ZrPdAuIn [F-43m]
functional: SCAN
average DOS within approximately ±0.2 eV of the Fermi level: 0.407 states/eV per atom
average Fermi velocity: 6.424 10⁵ m/s

ordered Ir2Te1.25S1.75 [P1], (001) biaxial strain, ε = +2.4%
functional: r2SCAN
lattice parameter along the a axis: 6.561 Å
unit-cell parameter b: 6.733 Å
lattice parameter c: 8.827 Å
mass density: 10.22 g/cm^3
mean nearest-neighbour (NN) spacing: 2.458 Å
d_min(Te–first shell): 2.544 Å

Zr8Ru3Pd [P4/mmm], in the Ti8Ru3Pd lattice
functional: r2SCAN
C33: 360.7 GPa
C44: 125.7 GPa
VRH Poisson's ratio: 0.345
polycrystalline longitudinal elastic wave velocity v_l: 6.572 km/s
transverse sound velocity v_t of the polycrystalline aggregate: 3.200 km/s
Debye temperature Θ_D from the average sound velocity: 430.8 K

EuLiTeF [P4/nmm]
functional: SevenNet-l3i5 (machine-learned potential)
volume: 22.2 Å^3/atom

elemental phosphorus [R-3m]
functional: SCAN+rVV10
hole eff. mass (directional harmonic avg.): 1.840 m_0
observed: P (black, Cmce): hole mass = 0.17 m_e (principal component 1)

BaMg2Si2O7 [C2/c], (001) biaxial strain, ε = +4.5%
functional: PBEsol
remark: without LO-TO splitting
highest Γ-point phonon frequency: 1022 cm^-1

CoNiAs [F-43m]
functional: OFR2
ΔE_f: -0.18 eV/atom

Ca2PbCl6 [P-31m], P-31m order with 67% unlike pairs
functional: PET-OMAD-S+D3(BJ) (machine-learned potential)
volume: 26.8 Å^3/atom